First-principles data

According to GGA-PBEsol, Mg₅Pb₃S₄Se₂Te₂ (space group I4mm) has a ΔE_f of -0.82 eV per atom. At the r2SCAN+rVV10 level, F₄MoO₄W (space group C2/m) shows a ΔE_f of -2.54 eV per atom. At the MACE-MPA-0 (machine-learned potential) level, Si₆V₂W (space group C222) shows a ΔE_f of -0.44 eV per atom. At the r²SCAN level, O₈SiSn₆ (space group F4̄3m) shows a ΔE_f of -1.67 eV per atom. At the PET-OMat-S+D3(BJ) (machine-learned potential) level, ScSbS3 (space group P21/m) shows a ΔE_f of -1.19 eV per atom. According to r2SCAN+SOC, TaWGe (space group P-62m) (remark: doubtful: it includes the strain energy of another functional's geometry) has a ΔE_f of -0.15 eV per atom. According to r²SCAN, Hf₂Ir₃Mg (space group P4/mmm) has a ΔE_f of -0.88 eV per atom. At the r²SCAN level, Cs₄O₄Ru (space group C2/m) shows a ΔE_f of -1.36 eV per atom. According to vdW-DF2, MnNi5 (space group Cmmm) (remark: doubtful: it includes the strain energy of another functional's geometry) has a ΔE_f of -0.01 eV per atom. According to r2SCAN+D3(BJ), AuO (space group P2₁/c) has a ΔE_f of -0.10 eV per atom. At the SevenNet-l3i5 (machine-learned potential) level, AlCoCu₆ (space group R3̄m) shows a ΔE_f of 0.00 eV per atom. At the rVV10 level, C₂Nb₂Zr (space group Immm) (remark: doubtful: it includes the strain energy of another functional's geometry) shows a ΔE_f of -0.64 eV per atom. At the r2SCAN+rVV10 level, Hf₅TiZr₃ (space group P6̄2m) shows a ΔE_f of 0.04 eV per atom. According to HSE, Pd₄PtSe₈ (space group R3̄m) has a ΔE_f of -0.29 eV per atom. At the r²SCAN level, LaIrGe2Si (space group I4mm) shows a ΔE_f of -0.80 eV per atom. At the r²SCAN level, Ir₅Ti₆ (space group Cmmm) shows a ΔE_f of -0.84 eV per atom. At the MACE-MPA-0 (machine-learned potential) level, AuCu₃In₅Sn₃ (space group Cm) shows a ΔE_f of -0.05 eV per atom. According to GGA-PBEsol, B₂Fe₂Pt (space group P4/mbm) has a ΔE_f of -0.23 eV per atom. At the MACE-MPA-0 (machine-learned potential) level, CuMo₂Ru (space group P4mm) shows a ΔE_f of 0.21 eV per atom. According to GGA-PBEsol, Co2Pt2NiAl5 (space group Amm2) has a ΔE_f of -0.72 eV per atom. At the vdW-DF3-opt2 level, GeIrLaN (space group P4/nmm) (remark: doubtful: it includes the strain energy of another functional's geometry) shows a ΔE_f of -0.96 eV per atom. According to GGA-PBEsol, Au₄In₅Sn₃ (space group R3m) has a ΔE_f of -0.23 eV per atom. According to GGA-PBEsol, Nb6Cr7 (space group R-3m) has a ΔE_f of 0.01 eV per atom. At the r²SCAN level, ZrTeSe4 (space group P2/m) (remark: doubtful: it includes the strain energy of another functional's geometry) shows a ΔE_f of -0.77 eV per atom. According to r²SCAN, Ga₂HfZn₂ (space group Cmcm) has a ΔE_f of -0.30 eV per atom. At the DFT-LDA level, MoSe₄Te₄W₃ (space group Pm) shows a ΔE_f of -0.34 eV per atom. According to HSE, Fe₄Ni₅ (space group I4/mmm) (remark: doubtful: it includes the strain energy of another functional's geometry) has a ΔE_f of -0.17 eV per atom. According to GGA-PBEsol, KRhSSe (space group C2/m) has a ΔE_f of -0.77 eV per atom. At the HSE level, Ge₆MoNb₂ (space group C222) (remark: doubtful: it includes the strain energy of another functional's geometry) shows a ΔE_f of -0.31 eV per atom. According to r²SCAN, MgCu2SiSe3Te (space group Cm) has a ΔE_f of -0.55 eV per atom. According to DFT-LDA, CoGe₂In₃Sc₃ (space group P6̄2m) (remark: doubtful: it includes the strain energy of another functional's geometry) has a ΔE_f of -0.55 eV per atom. At the optPBE-vdW level, a nanosheet of BBe₂H₃O₅ (space group P1) (1 ML) (remark: doubtful: it includes the strain energy of another functional's geometry) shows a ΔE_f of -1.94 eV per atom.